Computed values

## orthorhombic Ge1 Hf1 O8 Pb2 (space group Cmmm)
TASK results
average electron effective mass: 0.25 m_e

## triclinic Cl1 F3 Pt2 Se2 (space group P1)
rVV10 results
remark: doubtful
average electron effective mass: 1.03 m_e

## B5N2P2As (space group Imm2)
DFT-r2SCAN results
average electron effective mass: 0.31 m_e

## trigonal Cd1 Cl6 Rh1 Tl1 (space group P312)
DFT-r2SCAN results
average electron effective mass: 1.30 m_e

## monoclinic Ac1 La1 Se4 Tl2 (space group P2/m)
DFT-r2SCAN results
remark: doubtful
average electron effective mass: 1.04 m_e

## Cs4AuI2Cl (space group P2/m)
DFT-r2SCAN results
remark: doubtful
average electron effective mass: 0.67 m_e

## tetragonal ordered YGa0.5Al0.5N2 (space group I-4), at the lattice parameters of In2GaAlN4
AM05 results
average electron effective mass: 0.74 m_e

## monoclinic ordered Cs0.5Rb0.5AuTeSe2 (space group C2)
PBEsol+D3(BJ) results
remark: doubtful: the gap is so narrow that the bands may be inverted
average electron effective mass: 0.16 m_e

## cubic K1 P1 Sr1 (space group F-43m)
DFT-HSE06 results
average electron effective mass: 0.24 m_e

## monoclinic Ag1 Ba2 Cd2 Cu1 S5 (space group Cm)
DFT-PBEsol results
average electron effective mass: 0.23 m_e

## tetragonal As1 Cl5 Fr2 (space group I4mm)
DFT-r2SCAN results
remark: doubtful
average electron effective mass: 1.83 m_e

## trigonal Al6 As5 Sb1 (space group P3m1)
DFT-r2SCAN results
remark: doubtful
average electron effective mass: 0.41 m_e

## monoclinic Mg1 Pb2 Se4 Sn1 (space group C2/m)
DFT (LDA) results
remark: doubtful: the gap is so narrow that the bands may be inverted
average electron effective mass: 0.20 m_e

## orthorhombic ordered Rb0.5Li0.5CuBr2 (space group I222)
DFT-r2SCAN results
average electron effective mass: 0.56 m_e

## cubic Ga1 O4 Ta1 (space group F-43m)
DFT-PBEsol results
average electron effective mass: 0.79 m_e

## In5AlP6 (space group P-4m2)
DFT-PBEsol results
average electron effective mass: 0.08 m_e

## hexagonal Be1 Bi1 Li1 (space group P63mc)
HLE16 results
average electron effective mass: 0.32 m_e

## monoclinic Al2 Ge1 O8 Sc2 (space group C2/m)
DFT (LDA) results
average electron effective mass: 0.58 m_e

## tetragonal Ca4 Mg1 O5 (space group I4/m)
DFT-PBEsol results
remark: doubtful
average electron effective mass: 0.59 m_e

## orthorhombic Be3 C8 Mg1 (space group Immm)
DFT (LDA) results
average electron effective mass: 0.36 m_e

## monoclinic Na2 S4 Sb1 Y1 (space group P2/m)
DFT (LDA) results
remark: doubtful
average electron effective mass: 0.28 m_e

## tetragonal ordered TiRhSb0.5As0.5 (space group P-4m2)
MGGAC results
remark: doubtful
average electron effective mass: 0.61 m_e

## Cs2Sn2Br5Cl (space group Pmc21)
DFT-PBEsol results
average electron effective mass: 0.71 m_e

## monoclinic ordered Mg0.4Zn0.6Se0.6S0.4 (space group Cm)
DFT-r2SCAN results
average electron effective mass: 0.19 m_e